Simulation summary

| Crystal | Space group | Functional | Heat of formation [eV per atom] |
|---|---|---|---|
| V₁₁FeB₈ (vanadium iron boride) | P2/m | r²SCAN | -0.77 |